Calculated properties

According to r2SCAN, Ca<sub>2</sub>Ni<sub>4</sub>GeSb<sub>3</sub> (P-4m2, #115) has a reflectance (450 nm) of 31 %, a reflectance (550 nm) of 43 %, a reflectance (633 nm) of 51 % and a reflectance (650 nm) of 53 %.
At the r2SCAN level, TiVCAs (P-3m1, #164) shows a reflectance (450 nm) of 41 %, a reflectance (550 nm) of 49 %, a reflectance (633 nm) of 53 % and a reflectance (650 nm) of 54 %.
At the r2SCAN level, CaSc<sub>2</sub>AlO (P4/mmm, #123) shows a reflectance (450 nm) of 50 %, a reflectance (550 nm) of 55 %, a reflectance (633 nm) of 58 % and a reflectance (650 nm) of 57 %.
At the r2SCAN level, Ba<sub>4</sub>LaTa<sub>3</sub>O<sub>12</sub> (Im-3m, #229) shows a reflectance (450 nm) of 9 %, a reflectance (550 nm) of 4 %, a reflectance (633 nm) of 2 % and a reflectance (650 nm) of 4 %.